Computed values

[PBEsol+SOC] WSeTe, sheet, +1.2% biaxial strain in its plane: calculated band gap = 0.85 eV
[GGA-PBEsol] Co₂Ge [Pnma]: first-shell Co bond distance (max.) = 2.733 angstrom
[GGA-PBEsol] Cd3BeS2Se2 [Cmm2]: θD from the mean sound velocity = 245.8 K
[r²SCAN] LaBi₅Al₂O₁₂ [Cm]: E_f = -2.10 eV/atom
[GGA-PBEsol] CsCl-type YCu: D(E) averaged from about 0.2 eV below to about 0.2 eV above EF = 0.582 states/eV per atom, average band velocity magnitude at EF = 5.840 10⁵ m/s, melting temperature = 1232 K [experiment: melting point 1220 K (B2)]
[MACE-MPA-0 (machine-learned potential)] Mn₂CoCuSb₂ [P4̄m2]: Voigt–Reuss–Hill shear modulus = 43.84 GPa, VRH Young's modulus = 112.4 GPa, elastic stiffness constant C11 = 157.2 GPa, elastic stiffness constant C12 = 53.15 GPa, elastic stiffness constant C13 = 59.18 GPa, elastic stiffness constant C33 = 120.2 GPa
[LDA (VWN)] LiGa [Fd-3m]: calculated band gap = 0.00 eV
[PET-OMat-S (machine-learned potential)] VSi₂ [I4/mmm], on the lattice of MoSi2: lowest zone-center optical phonon frequency (negative if imaginary) = 252.5 cm^-1